First-principles data

compound; space group; case; method; remark; result
Be2Ge2Sb3P; C2; carriers: both; HSE06; -; minimum vertical separation between the two highest valence bands near the VBM (HSE06) 0.12 eV
apatite calcium fluoride phosphate; -; -; HSE06; -; computed band gap E_g 7.5 eV
Zr3Ni3Sb4 (321); I-43d; NM calculation; r²SCAN; may be polar; E_surf 1.4 J/m^2
GeTe3; Pmm2; -; HSEsol; -; "ρ_calc 6.51 g/cm^3; energy above the convex hull of competing phases 106 meV per atom"
CaCu4As2; R-3m; -; r²SCAN; -; E_form -0.4 eV atom⁻¹
Hf3C2N; Immm; -; PBEsol; -; "G 205 GPa; modulus of elasticity 488 GPa"
wurtz-stannite Ag2CdGeS4; -; -; r2SCANh; -; E_form -0.5 eV atom⁻¹
CuAlSiSe4; I-4; -; HSE06; -; computed band gap E_g 3.1 eV
CsLuCdTe3; Cmcm; -; r2SCAN+rVV10; -; "G 15 GPa; modulus of elasticity 38 GPa"
stannite-type Cu2ZnGeTe4; -; -; r2SCAN+rVV10; -; "light transmittance τ_v of a layer of thickness 10 nm under daylight illumination 51 %; LSPR quality factor −ε′/ε″ (λ = 633 nm) 0.00; reflectance at 633 nm 29 %; reflectance contrast between polarisations at 633 nm 0 points; redness minus yellowness (a* − b*) -0.5"
Ca2V3O8; C2/m; -; Boltzmann equation in the hybrid HSE06; -; "coherence fraction κ_C/κ_L at 300 K (HSE06, BTE) 12.56 %; mean relative phonon linewidth at 300 K (BTE, HSE06) 4.16 %"
Ta3N5; Cmcm; (100) surface; r²SCAN; -; E_surf 1.4 J/m^2
ScTi2N; R-3m; -; Meep, on r2SCAN; -; "extinction ratio of the wire-grid polarizer at 365 nm 27.2 dB; wire grid polariser transmission at 365 nm 66 %"
Y4Ga2O9; P21/c; -; HSE06; -; computed minimum direct band gap 5.35 eV
BaY2Te4; Pnma; -; r²SCAN; -; "ρ_calc 5.44 g/cm^3; energy above the convex hull of competing phases -33 meV per atom; cohesive energy per atom 4.62 eV atom⁻¹"
Mg2Cd3TeS4 (101); I-4m2; -; r2SCAN+rVV10; may be polar; E_surf 0.6 J/m^2
In4SbSe3 (101); I4/mmm; -; r2SCAN+rVV10; -; work function 4.3 eV
SrLaMgTaO6; Pc; -; HSE06; -; magnetization M 0.0 μB/atom
AlSiTe; R-3m; -; AMSET without the carriers' screening of phonons (r2SCAN's bands fitted to HSE06's, with spin-orbit coupling); -; "p-type Seebeck coefficient S (10¹⁹ cm⁻³, 600 K, AMSET) 308 uV/K; inverse hole lifetime due to polar phonons in the impurity-free crystal at 600 K 38.6 per ps"
PaSbO5; C2/c; -; HSE06; -; ε(0) 14
brownmillerite Sr2In2O5; -; -; PBEsol; -; magnetization M 0.0 μB/atom
cubic quadruple perovskite CdMn7O12; -; -; r²SCAN; -; compression modulus 216 GPa
β-InSe; P63/mmc; -; phonons at Γ and the response to a field (r2SCAN+rVV10); -; "total (electronic + ionic) dielectric constant passed to AMSET 9.5; effective polar phonon frequency in energy units 26 meV"
BaCr2O6; Cmcm; -; r2SCAN+U; the magnetic order is undecided; magnetization M 0.0 μB/atom
Cd2SiO4 (cadmium orthosilicate); Pnma; temperature: 300; Boltzmann equation in the hybrid HSE06; -; "average lattice thermal conductivity at 300 K from the Boltzmann transport equation (HSE06) 3.73 W m⁻¹ K⁻¹; HSE06-BTE phonon thermal conductivity at 300 K, minimised over all directions 3.37 W m⁻¹ K⁻¹; ratio of largest to smallest principal lattice thermal conductivity at 300 K from the phonon Boltzmann equation at the HSE06 level 1.32; mean relative phonon linewidth at 300 K (BTE, HSE06) 2.38 %; coherence fraction κ_C/κ_L at 300 K (HSE06, BTE) 5.45 %"
SrPb2O3; Pnma; -; r2SCAN+rVV10; -; κ_L along the highest-κ direction at 300 K (r2SCAN, BTE) 6.28 W m⁻¹ K⁻¹
SnGe2O6; P42/mnm; -; HSE06; -; average volume per atom 10 A^3/atom
ZrSnTe; I4/mmm; -; r2SCAN+rVV10; -; E_form -0.7 eV atom⁻¹
Sr2MnSbO6; I4/m; -; r²SCAN; without scattering by spins; "r2SCAN phonon thermal conductivity in the a direction at 300 K from Boltzmann transport theory 4.69 W m⁻¹ K⁻¹; component of the lattice thermal conductivity tensor along b at 300 K (DFT-r2SCAN, BTE) 4.69 W m⁻¹ K⁻¹; r2SCAN BTE lattice thermal conductivity along c at 300 K 3.84 W m⁻¹ K⁻¹; direction-averaged phonon thermal conductivity of the isotopically pure crystal at 300 K from the Boltzmann transport equation with r2SCAN 4.41 W m⁻¹ K⁻¹; κ_L along the highest-κ direction at 300 K (r2SCAN, BTE) 4.69 W m⁻¹ K⁻¹"
BiSb3Te6; R3m; -; HSE06; -; "assured electron density-of-states effective mass (HSE06) 0.42 m_e; minimum direct CB1–CB2 splitting near the CBM (HSE06, up to 5 eV) 0.01 eV; HSE06 mean in-plane electron mass m*_∥ 0.12 m_e"
PdAl2; Fm-3m; -; r²SCAN; -; "lowest optical phonon frequency at Γ 241 cm-1; highest zone-centre vibrational wavenumber excluding the longitudinal-optical (LO) shift 279 cm-1"
CaO (calcium oxide); -; -; HSE06; -; negative of the reaction energy with ice 0.49 eV per molecule